Calculated properties

Cl-covered Si0.5Ge0.5(100) surface (2×1, 1 Cl on each dimer atom), etch step (*Si)GeCl3 + Cl2(g) → *SiCl + GeCl4(g) (Cl2 breaking the last Ge-Si back bond; once the site has reacted with 2 Cl2), at the Ge that starts bonded to Cl at 2.18, Cl at 2.18, Cl at 2.19, Cl at 2.77 and Si at 2.53 Å, whose 2.53 Å bond breaks, 1.22 nm² cell / r²SCAN+rVV10 (remark: includes the strain of a crowded layer; may include the relief of strain in an etched pit; one random arrangement of the alloy) / new Si-Cl bond length in the product 2.06 Å